DFT results

transition-state theory on RPBE with r2SCAN+rVV10's prefactor predicts that a single Na adatom on bare TiN(100) (remark: the same calculation in r2SCAN+rVV10 missed its lab check on barriers; the program warned about an electronic state; only a scale, as the barrier is under 3 kT) has a site-to-site jump frequency per path along the easiest direction at 25 °C of 2.5e+11 s⁻¹, a site-to-site jump frequency per path along the easiest direction at 100 °C of 3.9e+11 s⁻¹, a site-to-site jump frequency per path along the easiest direction at 250 °C of 6.3e+11 s⁻¹ and a site-to-site jump frequency per path along the easiest direction at 400 °C of 8.3e+11 s⁻¹.

r2SCAN with HSE06 band edges predicts that I on Sb's site in Al8SbAs7 (F-43m) (an ordered alloy) has a (2+/0) CTL above the VBM of 1.37 eV and a (2+/0) CTL below the CBM of 0.29 eV.

TASK predicts that In vacancy close to the In₀.₅Ga₀.₅As(110)/Al₂O₃ interface (2.6 Å into the In0.5Ga0.5As from interface 2, the lower (110) face of In0.5Ga0.5As against Al2O3, at a site bonded to 4 As) (remark: one site in one model; a metastable level in HSE06; includes a wider rearrangement of the stack; the carrier is trapped on other atoms nearby; the defect moves or rebonds away from this site; not converged with the cell's size; a charge may be bound only by the small cell; an unsure charge correction; the same calculation in HSE06 missed its lab check) has a Fermi level position above the In₀.₅Ga₀.₅As VBM where the stable charge state changes between -2 and -3 of 0.57 eV.

r2SCAN molecular dynamics gives the recoil ejection of HfCl3 from the surface of chlorinated monoclinic HfO₂(-111) with 2.3 terminal Cl per nm² and 6.9 bridging Cl per nm² (kick along the outward normal to the group HfCl3 as a whole with ligands that it shared with its neighbours, which has 4 Hf-O and 5 Cl-Hf bonds to the surface and whose Hf lies 2.16 Å below the highest atom, 1.31 nm² cell at 0 K, one trajectory after a recoil of 17.21 eV) (remark: may be off, as the trajectory didn't conserve energy well) a vertical displacement of HfCl₃ at 15.9 fs of 0.53 Å, a vertical displacement of HfCl₃ at 32.57 fs of 1.03 Å, a vertical displacement of HfCl₃ at 52.89 fs of 1.56 Å, a vertical displacement of HfCl₃ at 73.44 fs of 2.05 Å, a vertical displacement of HfCl₃ at 97.57 fs of 2.55 Å and a vertical displacement of HfCl₃ at 124.53 fs of 3.02 Å.